crystal  space group  system  functional  remark  result
Nd$_{2}$CN$_{2}$O$_{2}$  P-3m1  -  HSE12  -  maximum site-projected spin moment 2.829 Bohr magnetons
Li$_{2}$MnBr$_{2}$Cl$_{2}$  Pmm2  -  HLE16  -  maximum site-projected spin moment 4.649 Bohr magnetons
Ba$_{2}$CoB$_{2}$O$_{6}$ (100)  C2/m  12.5 Å thick film  HSE06  not the ground state  maximum site-projected spin moment 2.721 Bohr magnetons
TlCrVI$_{6}$  P312  -  LDA  -  maximum site-projected spin moment 3.209 Bohr magnetons
NiSnO$_{3}$ (nickel(II) stannate)  R3c  -  PBEsol+U  -  maximum site-projected spin moment 1.726 Bohr magnetons
InGaO$_{3}$ II  -  substitutional Mo impurity at the In site (Mo$_{\mathrm{In}}$), site fraction 1/6  r2SCAN  doubtful: two programs disagree under PBEsol  maximum site-projected spin moment 2.502 Bohr magnetons
1T-Li$_{2}$NiO$_{2}$  -  -  PBEsol+U  -  maximum site-projected spin moment 1.692 Bohr magnetons
K$_{6}$CuSi$_{2}$O$_{8}$  P-1  -  PBEsol+SOC  -  maximum site-projected spin moment 0.517 Bohr magnetons; maximum magnitude of the site-projected orbital moment 0.026 Bohr magnetons
Hf$_{3}$TiBr$_{10}$I$_{2}$  Cm  -  r2SCAN+D3(BJ)  -  maximum site-projected spin moment 1.476 Bohr magnetons
InCrO$_{3}$ (0001)  R-3  9.4 Å thick film  HISS  -  maximum site-projected spin moment 2.626 Bohr magnetons
ZrMoO4  Cmmm  -  HISS  -  maximum site-projected spin moment 1.329 Bohr magnetons
SrMnTeO$_{6}$  P312  -  r2SCAN+rVV10  -  maximum site-projected spin moment 2.629 Bohr magnetons